crystal	symmetry	system	method	remark	result
ordered GaSb0.125As0.875	F-43m, No. 216	self-localized hole	r²SCAN	no self-trapped carrier was found	trapping energy 0.00 eV
BBa2BrO3	P-3m1, No. 164	vacancy on the B sublattice	r²SCAN with HSE06 band edges	-	transition level above valence band (-1/-2) 3.13 eV; transition level below conduction band (-1/-2) 1.75 eV; transition level above valence band (-2/-3) 3.23 eV; transition level below conduction band (-2/-3) 1.66 eV
(010)-oriented Pt2SiY surface	Pnma, No. 62	top layer Pt, then Pt	r²SCAN	-	work function 4.55 eV
o-N4Zr3	-	S on the N site, 4c site at fractional coordinates (0.36, 0.25, 0.48), chemical potentials from the compound's predicted decomposition products	r²SCAN with HSE06 band edges	further charges may be stable	formation energy with Fermi level in mid gap 1.43 eV